{"compound": "Pd3O8", "space_group": "#148", "method": "HLE17", "computed energy band gap [eV]": 0.0}